Computed values

[transition-state theory on optB88-vdW//r2SCAN+rVV10 (no better than guessing on published processes)] clean Cu(111) vs. amorphous SiO2 with 4.1 OH/nm², initial uptake of HfCl4 after the inhibitor pyrrole (100 Pa; a layer with a one-molecule gap in each cell wherever it stays), under 10 Pa of precursor (remark: r2SCAN+rVV10 missed its lab check on sticking probabilities; first steps on ideal surfaces, not a film's selectivity; one patch of a glass that a learned potential made; the limits are for a further step that takes 1 s or no time; the slab has a lower form; this approach missed its lab check on selectivity; uptake on Cu(111) is rough; uptake on SiO2 is rough): minimum log10 ratio of the uptake rate on Cu(111) to that on SiO2 at 150 °C = -8.1, minimum log10 ratio of the uptake rate on Cu(111) to that on SiO2 at 250 °C = -9.6, minimum log10 ratio of the uptake rate on Cu(111) to that on SiO2 at 350 °C = -10.5, upper estimate of log10 of the uptake rate on Cu(111) relative to SiO2 at 150 °C = 0.0, upper estimate of log10 of the uptake rate on Cu(111) relative to SiO2 at 250 °C = 0.0, upper estimate of log10 of the uptake rate on Cu(111) relative to SiO2 at 350 °C = 0.0